{"formula": "tetragonal Mg2CdZn2Te5", "sg": "#119", "xc": "HSEsol", "net magnetic moment μ [Bohr magnetons per atom]": 0.00}
{"formula": "monoclinic Y2HgTe4", "sg": "#6", "xc": "r²SCAN", "net magnetic moment μ [Bohr magnetons per atom]": 0.00}
{"formula": "hexagonal LiSc7Mg2", "sg": "#187", "xc": "PBE", "net magnetic moment μ [Bohr magnetons per atom]": 0.22}
{"formula": "hexagonal KBaBi", "sg": "#189", "xc": "HSE06", "net magnetic moment μ [Bohr magnetons per atom]": 0.00}
{"formula": "hexagonal KPbAs", "sg": "#186", "xc": "PBE", "net magnetic moment μ [Bohr magnetons per atom]": 0.00}
{"formula": "orthorhombic YAuGe", "sg": "#44", "xc": "r²SCAN", "net magnetic moment μ [Bohr magnetons per atom]": 0.00}
{"formula": "cubic Mn4Pt9Au3", "sg": "#221", "xc": "r²SCAN", "net magnetic moment μ [Bohr magnetons per atom]": 1.12}
{"formula": "tetragonal SrNdNiO4", "sg": "#107", "xc": "PBE", "remark": "4f moments left out", "net magnetic moment μ [Bohr magnetons per atom]": 0.00}
{"formula": "urea phase I (carbamide)", "xc": "PBE", "net magnetic moment μ [Bohr magnetons per atom]": 0.00}
{"formula": "tetragonal FeCoPt2", "sg": "#123", "xc": "r2SCAN+rVV10", "net magnetic moment μ [Bohr magnetons per atom]": 1.50}
{"formula": "orthorhombic Cs4SrS3", "sg": "#36", "xc": "r²SCAN", "net magnetic moment μ [Bohr magnetons per atom]": 0.00}
{"formula": "rhombohedral KLi6AsS2", "sg": "#166", "xc": "r²SCAN", "net magnetic moment μ [Bohr magnetons per atom]": 0.00}
{"formula": "monoclinic Li3Ni2O5", "sg": "#5", "xc": "r2SCAN+U", "remark": "the magnetic order is undecided", "net magnetic moment μ [Bohr magnetons per atom]": 0.00}
{"formula": "KCr3V2S8", "sg": "C2/m", "xc": "r²SCAN", "remark": "the magnetic order is undecided", "net magnetic moment μ [Bohr magnetons per atom]": 0.50}
{"formula": "rhombohedral MnMo(BO3)2", "sg": "#148", "xc": "r2SCAN+U", "net magnetic moment μ [Bohr magnetons per atom]": 0.30}
{"formula": "tetragonal MnBe2P2", "sg": "#115", "xc": "r2SCAN+rVV10", "net magnetic moment μ [Bohr magnetons per atom]": 0.00}
{"formula": "Ni6AuZnN2", "sg": "Fm-3m", "xc": "r²SCAN", "net magnetic moment μ [Bohr magnetons per atom]": 0.05}
{"formula": "Mn2(SO4)(OH)2", "sg": "C2/c", "xc": "r2SCAN+U+rVV10", "net magnetic moment μ [Bohr magnetons per atom]": 0.00}
{"formula": "triclinic NiSb2Si2O10", "sg": "#2", "xc": "r2SCAN+U", "remark": "the magnetic order is undecided", "net magnetic moment μ [Bohr magnetons per atom]": 0.00}
{"formula": "monoclinic TaNbO2F6", "sg": "#5", "xc": "r2SCAN+rVV10", "net magnetic moment μ [Bohr magnetons per atom]": 0.00}
{"formula": "tetragonal Ag2RaGeS4", "sg": "#121", "xc": "PBEsol", "net magnetic moment μ [Bohr magnetons per atom]": 0.00}
{"formula": "triclinic MnAu(SO4)2", "sg": "#2", "xc": "r2SCAN+U", "net magnetic moment μ [Bohr magnetons per atom]": 0.33}
{"formula": "monoclinic Na3Sn2C16", "sg": "#12", "xc": "r2SCAN+rVV10", "net magnetic moment μ [Bohr magnetons per atom]": 0.00}
{"formula": "cubic LiPdPtZn", "sg": "#216", "xc": "r²SCAN", "net magnetic moment μ [Bohr magnetons per atom]": 0.00}